Calculated properties

| compound | case | functional | remark | change in work function on coating [eV] |
|---|---|---|---|---|
| clean Cu(100) | ordered monolayer of the phosphonic acid C8H19O3P (R-PO(OH)2 → RPO3* + H2, R = octyl), molecules packed at 4.51 per nm², 2 to a cell | rev-vdW-DF2 | this kind of calculation missed its lab check; such changes were mostly too negative | -0.04 |